Calculated properties

formula; space group; system; functional; remark; result
beta-gallium sesquioxide; C2/m, #12; Mg atom occupying a Ga lattice site next to a Hf atom occupying a Ga lattice site, q = 0, 6-fold coordinated Ga site, host Ga–O bond lengths 1.94–2.07 Å; r²SCAN; such values missed their lab check; "defect-induced change in the 1s binding energy of one oxygen atom 1.3 Å from the center of the defect (initial-state model, relative to the perfect crystal) -0.14 eV; defect-induced change in the 1s binding energy of one oxygen atom 1.5 Å from the center of the defect (initial-state model, relative to the perfect crystal) -0.20 eV; defect-induced change in the 1s binding energy of one oxygen atom 2.4 Å from the center of the defect (initial-state model, relative to the perfect crystal) -0.61 eV; defect-induced change in the 1s binding energy of one oxygen atom 2.5 Å from the center of the defect (initial-state model, relative to the perfect crystal) -0.45 eV; initial-state O 1s BE shift vs. pristine bulk (one atom at 2.6 Å from the defect center, lower-valued of 2 distinct environments there) 0.03 eV; initial-state O 1s core-level binding energy shift relative to the pristine crystal for an atom 2.6 Å from the defect center (higher value of 2 inequivalent site types at that distance) 0.27 eV"
cubic yttrium sesquioxide; -; Al atom occupying an Y lattice site next to an Al atom occupying an Y lattice site, net charge 0, two Y sites with Y–O bond lengths of 2.25–2.33 Å (×6) and 2.28 Å (×6) respectively; r²SCAN; such values missed their lab check; "defect-induced change in the 1s binding energy of one oxygen atom 1.5 Å from the center of the defect (initial-state model, relative to the perfect crystal) -0.57 eV; defect-induced change in the 1s binding energy of one oxygen atom 1.7 Å from the center of the defect (initial-state model, relative to the perfect crystal) -0.46 eV; defect-induced change in the 1s binding energy of one oxygen atom 2.5 Å from the center of the defect (initial-state model, relative to the perfect crystal) -0.05 eV; defect-induced change in the 1s binding energy of one oxygen atom 2.7 Å from the center of the defect (initial-state model, relative to the perfect crystal) 0.16 eV; initial-state O 1s BE shift vs. pristine bulk (one atom at 2.8 Å from the defect center, lower-valued of 2 distinct environments there) -0.13 eV; initial-state O 1s core-level binding energy shift relative to the pristine crystal for an atom 2.8 Å from the defect center (higher value of 2 inequivalent site types at that distance) 0.10 eV"
α-Al2O3; R-3c; Mg on Al's site next to Y on Al's site, charge -1; r²SCAN; such values missed their lab check; "initial-state O 1s core-level shift (CLS) in binding energy vs. pristine bulk, mean over 2 atoms 1.5 Å from the defect centre -1.24 eV; defect-induced change in the 1s binding energy of one oxygen atom 2.2 Å from the center of the defect (initial-state model, relative to the perfect crystal) -0.74 eV; defect-induced change in the 1s binding energy of one oxygen atom 2.5 Å from the center of the defect (initial-state model, relative to the perfect crystal) -0.66 eV; defect-induced change in the 1s binding energy of one oxygen atom 2.6 Å from the center of the defect (initial-state model, relative to the perfect crystal) -0.99 eV; defect-induced change in the 1s binding energy of one oxygen atom 2.7 Å from the center of the defect (initial-state model, relative to the perfect crystal) -0.63 eV; defect-induced change in the 1s binding energy of one oxygen atom 3.0 Å from the center of the defect (initial-state model, relative to the perfect crystal) -1.07 eV"
monoclinic HfO2; P21/c; Si on Hf's site next to interstitial Cu, charge +1; r²SCAN; such values missed their lab check; "defect-induced change in the 1s binding energy of one oxygen atom 2.7 Å from the center of the defect (initial-state model, relative to the perfect crystal) 0.69 eV; defect-induced change in the 1s binding energy of one oxygen atom 3.0 Å from the center of the defect (initial-state model, relative to the perfect crystal) 0.58 eV; defect-induced change in the 1s binding energy of one oxygen atom 3.1 Å from the center of the defect (initial-state model, relative to the perfect crystal) 0.54 eV; defect-induced change in the 1s binding energy of one oxygen atom 3.9 Å from the center of the defect (initial-state model, relative to the perfect crystal) 0.07 eV"